[DFT (LDA)] CrGeN₂ (space group P6₃/mmc): DOS within ~0.2 eV of EF = 0.344 states/eV per atom
[DFT (r2SCAN)] NiCu2In4 (space group R-3m) (remark: without LO-TO splitting): highest optical phonon frequency at Γ = 237 cm-1
[sX-LDA] GaAlNP (space group R3m): theoretical E_gap = 0.00 eV
[DFT (r2SCAN)] LaCuS₂ (space group R-3m): ΔHf = -1.56 eV/atom
[HSE06+BSE] RbICl (space group P-1): EB of the lowest-lying direct exciton = 1.935 eV
[hybrid DFT (HSE06)] BaGaAlSe₄ (space group P4/nbm), -1.5% biaxial strain in the (001) plane: theoretical E_gap = 2.77 eV
[LDA+U] Cu₃VO₃Te (space group R3m): elastic tensor component C13 = 33.29 GPa, elastic tensor component C33 = 32.80 GPa, elastic tensor component C44 = 27.02 GPa, Poisson's ratio (Hill) = 0.305, longitudinal acoustic velocity (polycrystalline average) = 3.457 km s⁻¹, vt (polycrystal) = 1.832 km s⁻¹
[hybrid DFT (HSE06)] Rb₄KH₅ (space group R-3m), -1% biaxial strain in the (0001) plane: theoretical E_gap = 3.94 eV
[PET-MAD-S 1.6 (machine-learned potential)] ScTi₂N₃ (space group Immm) (remark: without LO-TO splitting): highest optical phonon frequency at Γ = 587 cm-1
[BEEF-vdW] Ti₂RhN (space group R-3m): DOS within ~0.2 eV of EF = 0.849 states/eV per atom, average Fermi velocity = 2.815 10⁵ m/s, Drude ħω_p (rms average over x, y and z) = 4.291 eV, ab-plane unscreened plasma frequency = 4.778 eV, intraband plasma energy for polarisation parallel to the c axis = 3.093 eV, ρ0λ averaged over transport directions = 8.591 10⁻¹⁶ Ω m²
[r²SCAN+SOC] W₂Nb₄C₅Si (space group P3m1): ΔHf = -0.22 eV/atom
[hybrid DFT (HSE06)] In₅Al₃As₈ (space group R3m), on the lattice of In5Al3P8: theoretical E_gap = 1.44 eV
[PET-OMat-S (machine-learned potential)] Nb₅Cu (space group P4/mmm): lowest zone-center optical phonon frequency (negative if imaginary) = 69.14 cm-1
[DFT (r2SCAN)] BeCdSn₂P₄ (space group I-4): ΔHf = -0.21 eV/atom
[DFT-PBEsol] Lu2In2S (space group R-3m): elastic tensor component C33 = 144.5 GPa, elastic tensor component C44 = 15.00 GPa, Poisson's ratio (Hill) = 0.343, longitudinal acoustic velocity (polycrystalline average) = 3.394 km s⁻¹, vt (polycrystal) = 1.659 km s⁻¹, θD from the mean sound velocity = 193.2 K
[mBEEF] PbSi2CGe2 (space group P3m1), +2% biaxial strain in the (11-20) plane: volume = 20.8 Å³ per atom
[HISS] Sn₂GePb₅ (space group P3m1): lowest zone-center optical phonon frequency (negative if imaginary) = 18.00 cm-1
[DFT-PBEsol] AgNi₂Cu₃ (space group P6/mmm): volume = 12.7 Å³ per atom
[hybrid DFT (HSE06)] RbCdBiI₆ (space group P312), at 3 GPa: theoretical min. direct gap = 3.372 eV
[DFT-PBEsol] Be2ZnHgS4 (space group P-42m), +1% biaxial strain in the (001) plane: lowest zone-center optical phonon frequency (negative if imaginary) = 64.58 cm-1, ε∞ (isotropic average) = 6.586, static refractive index n(0) averaged over directions = 2.566, ne − no = 0.043
[DFT-PBEsol] Sr₃La₃P₃TeSe₂ (space group Cm): volume = 29.3 Å³ per atom
[DFT (r2SCAN)] cotunnite HfO2 (space group Pnma), +2.4% biaxial strain in the (001) plane: energy difference ΔE with respect to the unstrained lattice = 14.76 meV atom⁻¹, average in-plane stress (σxx + σyy)/2 (tensile > 0) = 9.447 GPa
[DFT (r2SCAN)] NaAuGeSe2 (space group P2/c) (remark: without LO-TO splitting): highest optical phonon frequency at Γ = 244 cm-1
[hybrid DFT (HSE06)] GaAl4P3As2 (space group R3m): ΔHf = -0.65 eV/atom